{"formula": "Ge3Si3N8", "sg": "R3, rhombohedral", "case": "uniaxial strain ε = +1.5% along [0001]", "xc": "PET-OMAD-S (machine-learned potential)", "volume [Å³/atom]": 10.5}